Simulation summary

InGaZnO<sub>4</sub> in a low-density amorphous state at 4.75 g/cm³, O atom (bonded to 2 In, 1 Ga and 1 Zn; 2.91 Å from the defect) at an O vacancy (charge +2; the missing O was bonded to 3 In and 1 Ga; nearest metals In at 2.4 Å, In at 2.6 Å, Ga at 2.7 Å, In at 3.0 Å and Zn at 3.6 Å)
functional: r²SCAN
remark: such values missed their lab check; a learned potential made the glass; the structure isn't a minimum in HSE06; includes a lasting rearrangement of the glass
¹⁷O quadrupole coupling constant (C_Q): 1.22 MHz
quadrupolar asymmetry parameter η<sub>Q</sub>: 0.11